Calculated properties

| crystal | space group | theory | atomic volume [Å³/atom] |
|---|---|---|---|
| inverse spinel Zn2SnO4 | Imma | HSE | 11.6 |
| ThFeCo4 | P-6m2 | r²SCAN | 14.4 |